| compound | symmetry | case | method | remark | e²qQ/h for ¹⁷O [MHz] | net unpaired spin inside the atomic Voronoi polyhedron [electrons] |
|---|---|---|---|---|---|---|
| monoclinic HfO2 | - | Si_Hf–N_O pair, charge +2, spin 1/2, on the O site with 3 Hf at a mean 2.08 Å, about C1 symmetry, nucleus: O with 1 N at 1.36 Å and 2 Hf at 2.07 to 2.18 Å, 1.36 Å from the atom with the most spin | r2SCAN on HSE06 geometries | - | -11.0 | 0.169 |
| α-quartz SiO2 | P3221 | N on O's site next to N on O's site, charge -1, spin 1/2, about C1 symmetry, nucleus: O with 2 Si at 1.60 to 1.64 Å, 5.05 Å from the atom with the most spin | r2SCAN on HSE06 geometries | HSE06, which gave the structure, may spread the hole too far | -5.07 | 0.007 |
| corundum (Al2O3) | - | V_O–N_O pair, charge 0, spin 1/2, about C1 symmetry, nucleus: O with 4 Al at 1.85 to 1.98 Å, 1.85 Å from the atom with the most spin | r2SCAN on HSE06 geometries | - | 2.17 | 0.023 |
| wurtzite ZnO | P63mc | Au on Zn's site, charge 0, spin 1/2, about Cs symmetry, nucleus: O with 4 Zn at 1.97 to 2.00 Å, 5.31 Å from the atom with the most spin | r2SCAN on HSE06 geometries | - | -0.41 | 0.011 |